With PET-MAD-S 1.6 (machine-learned potential), we obtain for CsCl-type LiAg (Pm-3m) a shear modulus (VRH average) of 13.45 GPa, a VRH-averaged elastic modulus E of 36.46 GPa, a C11 of 46.75 GPa, a C12 of 39.82 GPa, a C44 of 30.19 GPa and a Poisson's ratio (Hill) of 0.356.